Computed values

[transition-state theory on r2SCAN+rVV10] bare Ru(0001), reaction [C9H15N2]* + HfCl4 → Cl* + [C9H15N2]HfCl3* at a full inhibitor layer of 1,3-diisopropylimidazol-2-ylidene (bound by IiPr → C9H15N2* + ½ H2; 1.9 per nm²), 1.57 nm² cell, gas at 10 Pa (remark: not checked against measurements; with estimated vibrations): log10 of the net rate per site in s⁻¹ at 150 °C, ignoring competing reactions = -17.8, log10 of the net rate per site in s⁻¹ at 250 °C, ignoring competing reactions = -14.5, log10 of the net rate per site in s⁻¹ at 350 °C, ignoring competing reactions = -12.5
[transition-state theory on rev-vdW-DF2//r2SCAN+rVV10] amorphous HfO2 film surface with an areal OH density of 6.7/nm², reaction [CH3S]* + HfCl4 → Cl* + [CH3S]HfCl3 at a full inhibitor layer of methanethiol (bound by MeSH + OH* → CH3S* + H2O; 3.3 per nm²), 1.19 nm² slab cell, gas phase at 10 Pa (remark: not checked against measurements; from a constrained structure, not a true saddle; in the adsorbed product the ligand only bridges to the surface; one patch of a glass that a learned potential made; the constraint may raise the top; the products lie above the transition state; with estimated vibrations): log10 of the net rate per site in s⁻¹ at 150 °C, ignoring competing reactions = 1.2, log10 of the net rate per site in s⁻¹ at 250 °C, ignoring competing reactions = 1.4, log10 of the net rate per site in s⁻¹ at 350 °C, ignoring competing reactions = 1.1
[transition-state theory on ωB97M-V//r2SCAN+rVV10] α-cristobalite SiO2(101) surface with a single-silanol density of 4.9 nm⁻², reaction O-H* + Mo(PhEt)2 → O-Mo(PhEt)(PhEt·H)* (Mo(PhEt)2 = bis(ethylbenzene)molybdenum), 1.63 nm² slab cell, gas phase at 10 Pa (remark: r2SCAN+rVV10 missed its lab check on sticking probabilities; a lower path may exist; the product can fall back, so it assumes a further step that takes 1 s): log10 of the net rate per site in s⁻¹ at 150 °C, ignoring competing reactions = -10.3, log10 of the net rate per site in s⁻¹ at 250 °C, ignoring competing reactions = -10.7, log10 of the net rate per site in s⁻¹ at 350 °C, ignoring competing reactions = -11.5, log10 of the net rate per site in s⁻¹ at 450 °C, ignoring competing reactions = -12.1
[transition-state theory on rev-vdW-DF2//r2SCAN+rVV10] TiN (100), bare, reaction C2F3O2* → C2F3O* + O* at a full inhibitor layer of CF3COOH (bound by CF3COOH → C2O2F3* + ½ H2; 5.6 per nm²), 1.78 nm² periodic slab model (remark: r2SCAN+rVV10 missed its lab check on layers' densities and losses; faster ways of decomposing weren't searched; the loss may only thin the layer; the product can fall back, so it assumes a further step that takes 1 s; the products may lie far above their lowest places; with estimated vibrations): log10 of the net rate per site in s⁻¹ at 150 °C, ignoring competing reactions = -29.0, log10 of the net rate per site in s⁻¹ at 250 °C, ignoring competing reactions = -23.5, log10 of the net rate per site in s⁻¹ at 350 °C, ignoring competing reactions = -19.8, log10 of the net rate per site in s⁻¹ at 450 °C, ignoring competing reactions = -17.1